formula  symmetry  case  method  remark  result
amorphous Al2O3/monolayer MoS2 stack  -  Mo atom (bonded to 5 S at 2.36 to 2.38 Å; 2.3 Å from the defect's centre; 3.0 Å into the monolayer MoS2 from the other interface) at an S vacancy (charge -1; spin moment 1 μB; 1.6 Å into the monolayer MoS2 from the interface) in a stack  PBEsol ΔSCF on HSE06+D3(BJ) geometries  atoms' shifts narrowly missed their lab check; one small model of the interface; the mean of any spin-split line; includes a move of the unpaired electrons, which photoemission may not show  core-level Mo 3d binding-energy shift (relative to the mean line inside the monolayer MoS2 without the defect) -0.77 eV
molybdenite (MoS2)  P6_3/mmc, no. 194  rhenium substituting for molybdenum, 2H polytype, at the measured lattice, charge +1, atom: Mo with 6 S at 2.40 Å, 3.2 Å from the defect  r2SCAN ΔSCF  such values missed their lab check, which had only other elements  core-level Mo 3d binding-energy shift (relative to the perfect crystal) 0.48 eV; initial-state part of the Mo 3d shift (relative to the perfect crystal) 0.48 eV; final-state (screening) part of the Mo 3d shift (relative to the perfect crystal) 0.00 eV